Computed values

- solid Ni(thd)2(C7H18N2) (C7H18N2 has SMILES CN(C)CCCN(C)C), molecular crystal, space group P21/c, 4 formula units per primitive cell, an ordered model of a disordered crystal: rev-vdW-DF2 mean Ni-O bond length 2.018 Å, mean Ni-N bond length 2.212 Å, shortest intermolecular d(H···H) 2.10 Å, closest intermolecular C···H contact 2.83 Å, shortest intermolecular d(C···C) 3.42 Å